r2SCAN run on BaY2O4 (barium yttrium oxide) (space group P2/m, #10) finished: computed bandgap energy = 3.1 eV